DFT results

| compound | system | theory | remark | potential energy with respect to the substrate at rest and the projectile at infinite separation [eV] |
|---|---|---|---|---|
| Si(100)-(2×1) surface with all dimers doubly occupied by Br (one per dimer atom) | one impact of a neutral 25 eV H atom, incident along the normal, on a line that passes 0.93 Å from Br 2.1 Å above the top and 0.70 Å from Si at the top, slab at 0 K, at the moment of the greatest force on the projectile | PBEsol on r²SCAN geometries | not checked against measurements; one trajectory, not a mean | 4.09 |
| bare (110) face of W | one impact of a neutral 25 eV F atom, incident along the normal, on a line that passes 0.87 Å from W at the top and 0.84 Å from W 2.1 Å below the top, slab at 0 K, at the moment of the greatest force on the projectile | r²SCAN+rVV10 on r²SCAN geometries | not checked against measurements; one trajectory, not a mean | 12.57 |
| graphite(0001) | one impact of a neutral 48 eV Ar atom, incident along the normal, on a line that passes 0.08 Å from C at the top and 1.36 Å from C at the top, slab at 0 K, at the moment of the greatest force on the projectile | PBEsol on r²SCAN geometries | not checked against measurements; one trajectory, not a mean | 20.75 |
| bare (111) face of Pt | one impact of a neutral 6.8 eV Xe atom, incident at 45° from the normal, on a line that passes 0.97 Å from Pt at the top and 1.34 Å from Pt at the top, slab at 0 K, at the moment of the greatest force on the projectile | r2SCAN meta-GGA | not checked against measurements; one trajectory, not a mean | 2.86 |
| adsorbate-free buckled-dimer Ge(100)-p(2×2) surface | one impact of a neutral 25 eV Ar atom, incident along the normal, on a line that passes 0.78 Å from Ge 3.0 Å below the top and 1.28 Å from Ge 4.4 Å below the top, slab at 0 K, at the moment of the greatest force on the projectile | RPBE on r²SCAN geometries | not checked against measurements; one trajectory, not a mean | 13.97 |
| bare (111) face of Cu | one impact of a neutral 25 eV Cl atom, incident along the normal, on a line that passes 0.71 Å from Cu at the top and 1.90 Å from Cu at the top, slab at 0 K, at the moment of the greatest force on the projectile | r²SCAN+rVV10 on r²SCAN geometries | not checked against measurements; one trajectory, not a mean | 10.65 |
| amorphous SiO2 (1.4 free OH nm⁻²) | one impact of a neutral 5 eV H atom, incident along the normal, aimed at a point 0.1 Å from the highest Si atom, on a line that passes 1.28 Å from O at the top and 1.96 Å from H 0.1 Å above the top, slab at 0 K, at the moment of the greatest force on the projectile | r2SCAN meta-GGA | not checked against measurements; one trajectory, not a mean; a learned potential made the glass | 4.40 |
| rearranged form of amorphous Si3N4 with NH2 and NH | one impact of a neutral 15 eV Ar atom, incident along the normal, aimed at a point 0.1 Å from the highest Si atom, on a line that passes 0.60 Å from H 0.7 Å above the top and 0.66 Å from N at the top, slab at 0 K, at the moment of the greatest force on the projectile | RPBE on r²SCAN geometries | not checked against measurements; one trajectory, not a mean; a learned potential made the glass | 5.35 |
| (2×1)-reconstructed Si0.5Ge0.5(100) surface with every dimer atom capped by a single Cl | one impact of a neutral 25 eV Ar atom, incident along the normal, aimed at a point 0.1 Å from the highest atom, which is Cl, on a line that passes 0.10 Å from Cl 2.0 Å above the top and 0.75 Å from Ge at the top, slab at 0 K, at the moment of the greatest force on the projectile | PBEsol on r²SCAN geometries | not checked against measurements; one trajectory, not a mean | 13.26 |
| bare (0001) face of Ru | one impact of a neutral 15 eV Ar atom, incident along the normal, aimed at a point 0.1 Å from the middle of the widest gap between the top atoms, on a line that passes 1.46 Å from Ru at the top and 1.58 Å from Ru at the top, slab at 0 K, at the moment of the greatest force on the projectile | r²SCAN+rVV10 on r²SCAN geometries | not checked against measurements; one trajectory, not a mean | 10.51 |
| bare monoclinic HfO2(-111) | one impact of a neutral 35 eV Ar atom, incident along the normal, aimed at a point 0.1 Å from the highest Hf atom, on a line that passes 1.69 Å from O at the top and 0.10 Å from Hf 0.9 Å below the top, slab at 0 K, at the moment of the greatest force on the projectile | RPBE on r²SCAN geometries | not checked against measurements; one trajectory, not a mean | 29.56 |
| bare (110) face of Mo | one impact of a neutral 5 eV H atom, incident along the normal, aimed at a point 0.1 Å from the highest Mo atom, on a line that passes 0.10 Å from Mo at the top and 1.47 Å from Mo 2.1 Å below the top, slab at 0 K, at the moment of the greatest force on the projectile | RPBE on r²SCAN geometries | not checked against measurements; one trajectory, not a mean; leaves out the loss to the electrons, which may be larger | 5.16 |